DFT results

In$_3$Pd$_{12}$Y (space group P4/mmm) was studied in DFT-r2SCAN, where its elastic stiffness C11 equals 180 GPa, its elastic stiffness C12 equals 136 GPa, its elastic stiffness C13 equals 143 GPa, its elastic stiffness C33 equals 178 GPa, its elastic stiffness C44 equals 73.3 GPa and its elastic stiffness C66 equals 67.4 GPa.